First-principles data

When tetragonal BiScBa2N6 in P4/mmm (1 + 1 superlattice) is calculated with HISS, the calculated Eg is 0.00 eV. We ran PBEsol on Sc6BC in P2/c (2 + 2 superlattice) and found that its E_f is -0.12 eV atom⁻¹. We ran r2SCAN on hexagonal SnCu3 in P6_3/mmc and found that its cell length a is 5.542 angstrom, its c is 4.241 angstrom, its mass density is 9.105 g/cm3, its avg. NN distance rNN is 2.612 angstrom and its average distance from Sn to its 12 nearest neighbors is 2.750 angstrom. In experiments on SnCu3 (phase not stated), the density is 8.9 g/cm³ (298 K). When L21 AlNi2Ta is calculated with PET-OMat-S (machine-learned potential), the bulk modulus is 195 GPa. We ran PET-OMat-S (machine-learned potential) on OsRuN4 in P2/m (1 + 1 superlattice) and found that its cell volume per atom is 9.2 Å^3/atom. When tetragonal CoFeBaP2 in I-4m2 is calculated with r2SCAN, the average DOS within approximately ±0.4 eV of the Fermi level is 0.458 states/eV per atom. When alpha-titanium is calculated with vdW-DF3-opt1, the average DOS within approximately ±0.4 eV of the Fermi level is 1.292 states/eV per atom. When monoclinic PtNiCoFe in Pm (2 + 2 superlattice) is calculated with PET-OMat-S (machine-learned potential), the GH is 88.98 GPa, the Young's modulus E in the Hill approximation is 219.0 GPa, the ν_VRH is 0.231, the longitudinal sound velocity vl (polycrystalline) is 4.534 km s⁻¹, the vt (polycrystal) is 2.682 km s⁻¹ and the Debye temperature from elastic constants is 382.5 K. We ran PBEsol on tetragonal CoFe2Cr in I-4m2 (remark: doubtful) and found that its magnetic moment is 0.27 μ_B/atom. We ran EAM (force field) on Ta4FeCo in I422 and found that its GH is 49.62 GPa, its Young's modulus E in the Hill approximation is 134.6 GPa, its elastic stiffness coefficient c11 is 223.5 GPa, its elastic stiffness coefficient c12 is 169.8 GPa, its elastic stiffness coefficient c13 is 114.2 GPa and its elastic stiffness coefficient c33 is 188.8 GPa. When trigonal VHfTe4 in P-3m1 (1 + 1 superlattice) is calculated with SCAN+rVV10, the cell volume per atom is 27.8 Å^3/atom. We ran HSE06 on monoclinic BiCaSbO4 in C2/m (2 + 2 superlattice) and found that its onset energy of strong light absorption (abs. coeff. 10/μm) is 4.186 eV, its 589 nm reflectivity is 15.63 %, its 589 nm refractive index is 2.308, its k at 589 nm is 0.000, its 193 nm refractive index is 2.351 and its k at 193 nm is 1.252. When monoclinic PtSnSSe3 in Cm is calculated with r2SCAN+D3(BJ), the cell volume per atom is 23.0 Å^3/atom. We ran PBEsol on tetragonal SnPt2SrSi in P4/nmm and found that its calculated Eg is 0.00 eV. When monoclinic V6TiHf in P2_1/m (2 + 2 superlattice) is calculated with PET-MAD-S 1.6 (machine-learned potential), the E_f is 0.06 eV atom⁻¹. When orthorhombic TiZrLa2SiGe in P222 (2 + 2 superlattice) is calculated with PBEsol, the cell volume per atom is 23.1 Å^3/atom.